MgSc2Al9 (No. 123); r²SCAN; lattice parameter along the a axis 4.086 Å; lattice constant c 12.32 Å
Fr2NaTlCl6 (Fm-3m); r²SCAN; lattice parameter along the a axis 10.76 Å